Simulation summary

Task: estimate the PBEsol ΔSCF on r2SCAN+rVV10 geometries result for an F atom (in C4F6, which has no bond to the surface; bonded to C; F-C 1.30 Å; one of 2 alike) of reacted octafluorocyclobutane (split into C4F6 (with no bond to the surface) and 2 × F (on Si)) on bare NiSi(010), in the setting Pnma, whose b is the shortest axis (coverage 0.89 per nm²) (remark: not checked against measurements; the thin slab distorts; the surface is metastable, as it has a lower form; other products may be lower; a charge-transfer final state, so the main line may lie higher).
Answer: F 1s core-level shift (CLS) from F bound to C in gas-phase C4F8 after conversion to the vacuum scale by adding the adsorbate-free surface's work function -1.70 eV

Q: What does PBEsol ΔSCF on r2SCAN+rVV10 geometries give for an F atom (in F5Mo; bonded to Mo, and to Al of the surface; one of 3 alike) of the adsorbed product of the step MoF6 → MoF5* + F* on pristine (0001) facet of α-phase Al2O3 (coverage 0.73 per nm²) (remark: not checked against measurements; the product may have lower forms; less sure, as electrons probably drifted into a level that the hole pulls down)?
A: The ΔBE(F 1s) vs. F bonded to Mo in MoF6(g) is -2.24 eV.

Task: estimate the PBEsol ΔSCF on r2SCAN+rVV10 geometries result for an F atom (bonded to C; F-C 1.31 Å) of intact adsorbed hexafluorobutadiene on hydroxylated (-111) face of monoclinic-phase HfO2 bearing 2.3 terminal and 2.3 bridging OH groups per square nanometer (coverage 0.76 per nm²) (remark: not checked against measurements; a bond of the surface opens).
Answer: F 1s CLS (ref. F bonded to C in C4F6 gas, heavy-neighbour distance 1.31 Å) -1.49 eV

Q: What does r2SCAN ΔSCF on r2SCAN+rVV10 geometries give for an F atom (bonded to 3 Mo of the surface; one of 2 alike) of reacted hexafluorobutadiene (split into C4F4 (on Mo) and 2 × F (on Mo)) on bare Mo(110) (coverage 0.89 per nm²) (remark: not checked against measurements; other products may be lower)?
A: The F 1s XPS chemical shift from F in the 1.35 Å F–C bond of gas-phase C4F6 (work function of the adsorbate-free surface added) is -4.49 eV, the initial-state part of the F 1s shift (relative to F bonded to C in gaseous C4F6, 1.35 Å from its heavy neighbour, after adding the adsorbate-free surface's work function) is -0.63 eV and the final-state (screening) part of the F 1s shift (relative to F bonded to C in gaseous C4F6, 1.35 Å from its heavy neighbour, after adding the adsorbate-free surface's work function) is -3.86 eV.

Q: What does RPBE ΔSCF on r2SCAN+rVV10 geometries give for an F atom (bonded to 3 Co of the surface; one of 3 alike) of reacted ClF3 (split into Cl (on Co) and 3 × F (on Co)) on bare Co(0001) (coverage 1.19 per nm²) (remark: not checked against measurements; other products may be lower)?
A: The ΔEB(F 1s) vs. the mean for inequivalent Cl-bound F in ClF3(g) after adding the work function Φ of the adsorbate-free surface is -4.48 eV.

Task: estimate the PBEsol ΔSCF on r2SCAN+rVV10 geometries result for an F atom (bonded to 2 Zr of the surface) of reacted XeF2 (split into Xe (on Zr) and 2 × F (on Zr)) on bare monoclinic-phase ZrO2 (-111) substrate (coverage 0.75 per nm²) (remark: not checked against measurements; other products may be lower).
Answer: ΔBE(F 1s) vs. F bonded to Xe in XeF2(g) -1.57 eV

Task: estimate the HSE06 ΔSCF on r2SCAN geometries result for interstitial F next to interstitial F in diamond cubic Si (Fd-3m) (charge 0, atom: F with 2 Si at 1.74 to 2.13 Å and 1 F at 2.19 Å, part of the defect) (remark: such values missed their lab check, which had only other elements; one k-point can split like atoms by about 0.3 eV).
Answer: F 1s core-level binding energy shift relative to interstitial F in charge state +1 -2.22 eV

Q: What does HSE06 ΔSCF on r2SCAN+rVV10 geometries give for an F atom (bonded to N of the surface) of reacted F2 (split into FH2N (with NH2 from the slab, with no bond to the surface) and F (on Si)) on β-Si3N4(0001) surface with 6.0 NH2 and 6.0 NH groups per nm² (coverage 0.67 per nm²) (remark: not checked against measurements; other products may be lower; less sure, as electrons probably drifted into a level that the hole pulls down)?
A: The F 1s CLS vs. F-bonded F in gas-phase F2 is -6.25 eV.

Q: What does RPBE ΔSCF on r2SCAN+rVV10 geometries give for an F atom (bonded to Ta; one of 3 alike) of intact adsorbed TaF5 on clean NiAl(110) slab (coverage 1.08 per nm²) (remark: not checked against measurements)?
A: The F 1s XPS chemical shift from F in the 1.88 Å F–Ta bond of gas-phase TaF5 (work function of the adsorbate-free surface added) is -2.85 eV.

Task: estimate the r2SCAN ΔSCF on r2SCAN+rVV10 geometries result for an F atom (in F3S; bonded to S; F-S 1.59 Å; one of 2 alike) of reacted SF6 (split into F3S (on Si) and 3 × F (on Ti)) on bare C54-phase TiSi2(001) (coverage 0.64 per nm²) (remark: not checked against measurements; the thin slab distorts; the surface is metastable, as it has a lower form; other products may be lower).
Answer: F 1s core-level shift (CLS) from F bound to S in gas-phase SF6 after conversion to the vacuum scale by adding the adsorbate-free surface's work function -4.74 eV, F 1s XPS shift due to initial-state effects, relative to S-bound F in SF6 vapor, after adding the work function of the surface without adsorbate -1.20 eV and final-state effect on the F 1s core-electron binding energy shift from F bonded to S in gaseous SF6, with energy scales aligned by adding the adsorbate-free surface's work function -3.54 eV

Q: What does r2SCAN ΔSCF on r2SCAN+rVV10 geometries give for an F atom (in F2S; bonded to S; one of 2 alike) of reacted SF4 (split into F2OS (with O from the slab, on Ir) and 2 × F (on Ir)) on Ir(111)-(2×2)-O (θ = 1/4, fcc sites) (coverage 0.98 per nm²) (remark: not checked against measurements; other products may be lower)?
A: The ΔEB(F 1s) vs. the mean for inequivalent S-bound F in SF4(g) after adding the work function Φ of the adsorbate-free surface is -2.34 eV, the initial-state part of the F 1s shift (relative to F bonded to S in gaseous SF4, the mean over its unlike such atoms, after adding the adsorbate-free surface's work function) is 0.47 eV and the final-state (screening) part of the F 1s shift (relative to F bonded to S in gaseous SF4, the mean over its unlike such atoms, after adding the adsorbate-free surface's work function) is -2.81 eV.

Task: estimate the PBEsol ΔSCF on r2SCAN+rVV10 geometries result for an F atom (bonded to Ta; F-Ta 1.84 Å) of intact adsorbed TaF5 on (101) surface of α-cristobalite SiO2 with a single-silanol density of 4.9 nm⁻² (coverage 0.61 per nm²) (remark: not checked against measurements).
Answer: F 1s CLS (ref. F bonded to Ta in TaF5 gas, heavy-neighbour distance 1.84 Å) -1.19 eV

Q: What does HSE06 ΔSCF on r2SCAN+rVV10 geometries give for an F atom (no bond to the surface; accepting 3 H bonds from N) of reacted XeF2 (split into Xe (with no bond to the surface), F (with no bond to the surface) and F (on Al)) on AlN(0001) with 75% NH2 and 25% NH3 on the top-layer Al sites (coverage 1.00 per nm²) (remark: not checked against measurements; the slab has an unscreened polarization field; other products may be lower)?
A: The ΔBE(F 1s) vs. F bonded to Xe in XeF2(g) is -5.21 eV.

Q: What does RPBE ΔSCF on r2SCAN+rVV10 geometries give for an F atom (bonded to Ti of the surface) of adsorbed atomic F on TiN(111), with a full layer of O in the places of the next N, and H on one O in three (coverage 1.08 per nm²) (remark: not checked against measurements; an idealized termination; a bond of the surface opens; the hole is probably overscreened in this small cell)?
A: The F 1s core-level shift (CLS) from F bound to H in gas-phase HF after conversion to the vacuum scale by adding the adsorbate-free surface's work function is -5.75 eV.

Task: estimate the r2SCAN ΔSCF on r2SCAN+rVV10 geometries result for an F atom (bonded to Ti of the surface) of reacted F2 (split into 2 × F (on Ti)) on bare anatase TiO2(101) (coverage 0.86 per nm²) (remark: not checked against measurements; other products may be lower).
Answer: F 1s CLS vs. F-bonded F in gas-phase F2 -7.31 eV, initial-state term of ΔEB(F 1s) relative to F bonded to F in gaseous F2 -3.67 eV and final-state part of ΔBE(F 1s) vs. F bonded to F in F2(g) -3.64 eV

Task: estimate the PBEsol ΔSCF on r2SCAN+rVV10 geometries result for an F atom (in F3S; bonded to S; one of 3 alike) of reacted SF6 (split into F3S (on Ru) and 3 × F (on Ru)) on bare Ru(0001) slab (coverage 0.99 per nm²) (remark: not checked against measurements; other products may be lower).
Answer: F 1s core-level shift (CLS) from F bound to S in gas-phase SF6 after conversion to the vacuum scale by adding the adsorbate-free surface's work function -3.58 eV